First-principles data

Formula  Case  Method  Remark  Result
homogeneous gas-phase protolytic reaction between Ta(CH3)3Cl2 and HCOOH producing Ta(HCOO)(CH3)3Cl and HCl  -  ωB97M-V//ωB97X-D3(BJ)  this method missed its lab check on transition metals' reaction enthalpies  enthalpy change from reactants to products at 298 K 12.9 kJ mol⁻¹; ΔG of reaction at 100 °C and 1 bar 23.7 kJ mol⁻¹; ΔG of reaction at 200 °C and 1 bar 25.6 kJ mol⁻¹; ΔG of reaction at 300 °C and 1 bar 27.1 kJ mol⁻¹; ΔG of reaction at 400 °C and 1 bar 28.4 kJ mol⁻¹
hydroxylated m-ZrO2(-111) at a bridging OH coverage of 4.5 nm⁻²  P atom (in ClP; bonded to Cl, and to 2 O of the surface) of reacted PCl3 (split into ClP (on O) and 2 × Cl (on Zr)), 0.75 nm⁻² coverage  PBEsol ΔSCF on r2SCAN+rVV10 geometries  not checked against measurements; other products may be lower  P 2p3/2 BE shift from P with 3 bonded Cl neighbors in PCl3 vapor -2.42 eV